| Compound | Space group | Case | measured | Theory | Remark | Result |
|---|---|---|---|---|---|---|
| CdNiO2 | P3m1 | lattice parameters set to CdZnO2 values | - | HSE06 | - | calculated band gap 0.00 eV |
| Bi2S2Te | I4/mmm | external pressure of 2 GPa | - | PBEsol | - | lattice constant a 4.509 Å; lattice constant c 12.71 Å; density 7.834 g/cm³; mean distance to the nearest neighbour 2.883 Å; mean distance from the Bi site to its 4 nearest neighbours 2.701 Å |
| TlGeBrI2 | Cm | - | - | PBE | - | calculated smallest direct gap 1.468 eV |
| Ir3Co7 | P3m1 | - | - | rev-vdW-DF2 | - | net magnetic moment 1.15 μB per atom |
| Ba2TiSnO6 | Pmm2 | - | - | revTPSS | doubtful: it includes the strain energy of another functional's geometry | formation energy -2.72 eV per atom |
| zinc-blende SiGe | F-43m | -1.6% biaxial strain in the (001) plane | Si0.5Ge0.5 (alloy, amorphous): optical gap = 1.43 eV (film, hydrogenated a-Si,Ge:H, about 50 at.% Ge, magnetron sputtered, Tauc plot) | optB88-vdW | - | calculated band gap 0.56 eV |
| LiLaVAs2 | Pmmm | ↑↓↑↓ spin stacking of (100) planes | - | WC | - | density of states within about 0.4 eV of the Fermi level 0.672 states/eV per atom; largest spin moment on one atom 2.059 μB |
| ordered Cd0.25Zn0.75S0.5Se0.5 | Cmm2 | +0.8% equibiaxial strain in (100) | - | PBEsol+D3 | - | calculated smallest direct gap 1.365 eV |